Computed values

* orthorhombic Ni₂Ge (nickel germanide) (Pmmn): r2SCAN volume 12 Å³ per atom
* Nb2GaC MAX phase (P63/mmc), -1.5% biaxial strain in the (0001) plane: mBEEF volume 14 Å³ per atom
* trigonal La-Sc-Ni-Sn compound LaScNi₂Sn₂ (P3̄m1), under +1.5% shear between [112̄0] and [0001]: PBEsol density of states within about 0.2 eV of the Fermi level 0.491 states/eV per atom, energy relative to the unstrained cell 0.704 meV/atom, shear stress 0.742 GPa
* orthorhombic BaCu₃O₄ (barium copper oxide) (Cmmm), under biaxial strain of +3% in the (010) plane: PBEsol+D3(BJ) net moment 0.1 μB per atom
* monoclinic Cd₃Ga₃Sb₃SeS₂ (Cm): r2SCAN volume 28 Å³ per atom
* triclinic RbHgBiBr₃Cl₃ (P1): r²SCAN+D4 mean electronic relative permittivity 3.232, long-wavelength refractive index (mean over directions) 1.798
* monoclinic Rb₄Pd₂SeS₃ (Cm): PBEsol bulk modulus 34 GPa
* orthorhombic Nb-Cr-Co compound NbCrCo (Imma), P = 3 GPa: r²SCAN+rVV10 volume 13 Å³ per atom